DFT results

Q: What does GLLB-SC give for wurtzite aluminum antimonide (P6$_{3}$mc, #186) (+1% biaxial strain in the (11-20) plane) (remark: doubtful)?
A: The average electron effective mass is 0.17 m_0.
Measurements on unstrained AlSb (F-43m) find an electron mass of 0.39 m_e (300 K).

Task: estimate the DFT-r2SCAN result for AlB$_{3}$Sb$_{4}$ (C2/m, #12).
Answer: N(E) within ~0.4 eV of E$_{F}$ 0.082 states/eV per atom

Q: What does LAK give for zinc-blende CdTe (F-43m)?
A: The polycrystalline shear modulus in the Voigt-Reuss-Hill approximation is 14.95 GPa, the Young's modulus (Voigt–Reuss–Hill average) is 39.37 GPa, the elastic constant C$_{11}$ is 46.38 GPa, the elastic constant C$_{12}$ is 30.65 GPa and the elastic constant C$_{44}$ is 22.94 GPa.
In experiments on it, the shear modulus is 14.2 GPa, the Young's modulus is 36.5 GPa (polycrystal, 298 K, hot-pressed Irtran), the C11 is 52.5 GPa, the C12 is 36.8 GPa (cubic, single crystal) and the C44 is 20.44 GPa (single crystal, 293 K, ultrasonic).

Task: estimate the LDA (VWN) result for the Nb-Ta compound NbTa$_{3}$ (P4/mmm, #123) (on the lattice of NbMo3).
Answer: N(E) within ~0.2 eV of E$_{F}$ 1.187 states/eV per atom and mean Fermi velocity ⟨v$_{F}$⟩ 5.894 10⁵ m/s

Q: What does DFT-PBEsol give for rock-salt chromium nitride (remark: not the ground state)?
A: The theoretical density is 6.600 g cm⁻³, the mean distance to the closest neighbouring atom is 2.025 angstrom, the unit-cell edge length a is 4.050 angstrom and the Cr-site bond length averaged over the 6 nearest neighbours is 2.025 angstrom.
Experiment gives it a density of 6.12 g/cm³ (fcc) and a = 4.14 Å (fcc metal lattice, 298 K).

Q: What does PET-OMat-S (machine-learned potential) give for Zn$_{3}$Cd$_{2}$S$_{4}$Se (R3m, #160) (-2.4% biaxial strain in the (0001) plane)?
A: The mean atomic volume is 22.4 Å^3/atom.

Task: estimate the MACE-MPA-0 (machine-learned potential) result for Sc$_{3}$BiO$_{6}$ (scandium bismuth oxide) (R-3, #148) (R3 order with 12% unlike pairs).
Answer: mean atomic volume 13.1 Å^3/atom

Q: What does HSE06@PBE give for ZnMgBr2I2 (Pmm2)?
A: The computed energy gap is 3.28 eV.

Q: What does Stillinger-Weber (force field) give for Cd$_{5}$S$_{2}$SeTe$_{2}$ (I-4m2, #119)?
A: The elastic constant C$_{44}$ is 32.26 GPa, the Poisson's ratio ν$_{H}$ in the Hill approximation is 0.271, the polycrystalline P-wave velocity is 3.936 km s⁻¹, the aggregate shear-wave velocity V$_{S}$ is 2.207 km s⁻¹ and the Debye temperature from elastic wave velocities is 238.5 K.

Task: estimate the DFT-PBEsol result for the Mg-Co-Ga compound MgCo$_{6}$Ga$_{6}$ (P6/mmm, #191).
Answer: E$_{form}$ -0.21 eV/atom

Task: estimate the DFT (LDA) result for ZrHfO$_{4}$ (zirconium hafnium oxide) (I-4m2, #119) (remark: doubtful).
Answer: m$_{h}$* (harmonic average over directions) 1.108 m_0

Task: estimate the DFT-PBE result for TiWO$_{5}$ (titanium tungsten oxide) (Pmn2$_{1}$, #31).
Answer: E$_{form}$ -2.46 eV/atom

Q: What does DFT-PBE give for the Mo-Fe compound Mo$_{2}$Fe (Fmmm, #69) (+1% uniaxial strain along [001])?
A: The mean atomic volume is 14.5 Å^3/atom.

Task: estimate the DFT-r2SCAN result for HfTi$_{2}$TaO$_{8}$ (hafnium titanium tantalum oxide) (Cmmm, #65) (remark: doubtful: it includes the strain energy of another functional's geometry).
Answer: E$_{form}$ -3.38 eV/atom

Task: estimate the DFT-PBE result for SnCO$_{4}$ (I-4, #82) (+2.4% biaxial strain in the (001) plane).
Answer: lowest ω$_{opt}$(Γ) (< 0 if imaginary) 152.3 cm-1, direction-averaged optical dielectric constant 3.456, long-wavelength refractive index n$_{∞}$ averaged over polarisation directions 1.859 and birefringence (n$_{e}$ − n$_{o}$) -0.023

Task: estimate the DFT-PBEsol result for CrTiHfN$_{3}$ (chromium titanium hafnium nitride) (I4mm, #107).
Answer: E$_{form}$ -1.49 eV/atom